Crystal	System	Functional	Intrinsic atomic orbital partial charge on the central zinc atom [e]	IAO atomic charge on the departing O atom [e]
third transition state in the aqueous cleavage of the Zn-O bond of Zn(OH)(H2O)2-OZn(OH)(H2O)2 (a cluster model of an oxide of In, Ga, Zn or Sn, such as IGZO or ITO) by two HF	3 further explicit waters, etchant at 1 mol/L, its parts already together, a path on which the metal first binds the new group; at this point: Zn-O breaks	ωB97M-V/SMD//B3LYP-D4	1.57	-0.88